Crystal & Space group & Case & Method & Remark & log10 of the vacancy-to-host-atom ratio at which half of the helium is trapped at 100 °C & log10 of the vacancy-to-host-atom ratio at which half of the helium is trapped at 400 °C & log10 of the vacancy-to-host-atom ratio at which half of the helium is trapped at 800 °C \\
\hline
cubic CoAl & Pm-3m & He trapped at a vacancy of Co & PBEsol on rescaled r2SCAN geometries & not checked against measurements; run without spin, though r2SCAN would give the crystal moments & -47.2 & -26.1 & -16.3 \\